Compound, Case, Functional, Remark, Harmonic wavenumber [cm⁻¹]
"hydroxylated α-cristobalite SiO2(101) (single silanols, 4.9 OH/nm²)", "band of the bend of OH bonded to Si (mixed with the Si-O stretch of OH bonded to Si; bend of CH bonded to two C and Hf; one mode per cell) at the reacting site after the step O-H* + HfCp2Me2 → O-Hf(C5H5)2Me* + CH4, cell area 1.6 nm²", r2SCAN+rVV10, such values missed their lab check in r2SCAN+rVV10; the product may have lower forms, 918